{"formula": "uncovered (110) face of molybdenum", "case": "surface Mo atom (bonded to H and 10 Mo, and to C of the adsorbate; 0.1 Å above the adsorbate-free surface's top heavy atom) beside intact adsorbed AlHMe2, adsorbed at an areal density of 0.89/nm²", "xc": "PBEsol ΔSCF on r2SCAN+rVV10 geometries", "remark": "its lab check passed, but had no case like this; partly dissociated, with a bond stretched by over 18%; at best metastable, as a reacted form is lower", "E_B(Mo 3d5/2) (E_F = 0, calibrated to one experimental line) [eV]": 227.76, "Mo 3d5/2 core-level shift with respect to the substrate line [eV]": -0.14}
{"formula": "amorphous Al₂O₃ with a surface OH density of 7.2 nm⁻²", "case": "Mo atom (bonded to 4 N) of intact adsorbed Mo(NtBu)2(NMe2)2, adsorbed at an areal density of 0.45/nm²", "xc": "PBEsol ΔSCF on r2SCAN+rVV10 geometries", "remark": "its lab check passed, but had no case like this; one small patch, and a learned potential made the glass; the surface is metastable, as it has a lower form; its calibration, in a metal, may not carry over; at best metastable, as a reacted form is lower; a bond of the surface opens; less sure for a transition metal in a compound", "binding energy E_b of the molybdenum 3d5/2 level with respect to the vacuum level of the surface without adsorbates (calibrated to one measured line) [eV]": 235.50}
{"formula": "bare m-HfO₂(001) surface", "case": "Mo atom (in F4Mo; bonded to 4 F, and to 2 O of the surface) of reacted MoF6 (split into F4Mo (on Hf and O) and 2 × F (on Hf)), adsorbed at an areal density of 0.95/nm²", "xc": "PBEsol ΔSCF on r2SCAN+rVV10 geometries", "remark": "its lab check passed, but had no case like this; the surface is metastable, as it has a lower form; its calibration, in a metal, may not carry over; other products may be lower; less sure, as electrons probably drifted into a level that the hole pulls down; functionals disagree widely; less sure for a transition metal in a compound", "binding energy E_b of the molybdenum 3d5/2 level with respect to the vacuum level of the surface without adsorbates (calibrated to one measured line) [eV]": 239.39}
{"formula": "uncovered (0001) face of titanium", "case": "Mo atom (in C4MoO4; bonded to 4 C, and to 2 Ti of the surface) of reacted Mo(CO)6 (split into C4MoO4 (on Ti), C (on Ti), O (on Ti) and CO (on Ti)), adsorbed at an areal density of 0.84/nm²", "xc": "PBEsol ΔSCF on r2SCAN+rVV10 geometries", "remark": "its lab check passed, but had no case like this; its calibration, in a metal, may not carry over; other products may be lower; less sure for a transition metal in a compound", "E_B(Mo 3d5/2) (E_F = 0, calibrated to one experimental line) [eV]": 227.79}